Calculated properties

An aluminum-for-titanium substitution in CdI2-type TiTe$_{2}$ (1 in 9) was studied in HISS, where its near-Fermi-level density of states (DOS, window half-width ≈ 0.4 eV) equals 0.155 states/eV per atom. Within r²SCAN+rVV10, a neutral Sr vacancy in BaSr2ZnF8 (space group P2/m) (36-atom cell, from the pure elements) (remark: doubtful: it includes the strain energy of another functional's geometry) is found to have a formation energy E$_{f}$ of 13.27 eV. Ga4SnSb2S (space group Fmm2) was studied in PBEsol, where its density equals 5.238 g/cm³, its average distance from each atom to its closest neighbor equals 2.541 Å, its cell length a equals 8.458 Å, its b-axis length equals 25.30 Å, its cell length c equals 11.97 Å and its average distance from S to its 4 nearest neighbors equals 2.503 Å. Within HSE03, the NaLiCuF$_{6}$(11-20) surface (space group P312, trigonal) (5.0 Å film) (remark: doubtful: this k-mesh is coarse for a metal) is found to have an ionization potential (IP) of 10.18 eV. Within r2SCAN, a beryllium-for-silicon substitution in beta-cristobalite SiO$_{2}$ (space group I-42d, tetragonal) (1 in 16) is found to have a total spin magnetic moment of the cell of 2 μ_B and a largest local magnetic moment (spin contribution) of 0.382 μ_B. Within r²SCAN+rVV10, the Fe$_{2}$PtPdNi$_{2}$(110) surface (space group P4/mmm, tetragonal) (3.7 Å film) is found to have a specific surface energy of 2.37 J m-2. Within rMS-RPBEl, a neutral Cl vacancy in Cs2LiTlCl6 (space group Fm-3m) (30-atom cell) (remark: doubtful) is found to have a total spin magnetic moment of the cell of 1 μ_B. The (100) surface of Pd4Cu3In2 (space group C2/m) (8.0 Å film) was studied in PBEsol, where its workfunction equals 4.54 eV. Ag$_{2}$PdF$_{4}$ (space group P2$_{1}$/c, monoclinic) was studied in r2SCAN, where its computed E$_{g}$ (direct) equals 1.327 eV. Within revTPSS, BiIn3S6 (space group P21/m) (remark: doubtful: it includes the strain energy of another functional's geometry) is found to have a formation energy of -0.53 eV/atom. A niobium-for-platinum substitution in fluorite-type PtSn$_{2}$ (space group Fm-3m, cubic) (1 in 8) was studied in HSE06, where its near-Fermi-level density of states (DOS, window half-width ≈ 0.4 eV) equals 0.362 states/eV per atom. Within PBEsol, LiHg$_{2}$InS$_{4}$ (space group Pmn2$_{1}$, orthorhombic) is found to have a V/N of 23.8 A^3/atom. The (100) surface of VCr2Mn (space group I4/mmm) (10.0 Å film) was studied in HSE06 (remark: doubtful: it includes the strain energy of another functional's geometry), where its specific surface energy equals 3.73 J m-2. Within PBEsol, a (100) film of Na3H2I (about 9 Å thick (on the ordered crystal's own axes), with K for the outermost Na) is found to have a vertical height h between the lowest and highest atoms of 7.421 Å and a nearest-neighbour separation between a substitutional atom and the host film of 2.643 Å. Within TASK, a neutral yttrium-on-gallium antisite in YAu$_{2}$Ga$_{2}$ (space group I4/mmm, tetragonal) (25-atom cell) is found to have a near-Fermi-level density of states (DOS, window half-width ≈ 0.4 eV) of 0.376 states/eV per atom. GdCoSi$_{3}$ (space group I4mm, tetragonal) was studied in BEEF-vdW, where its magnetic moment per atom equals 1.37 μB/atom.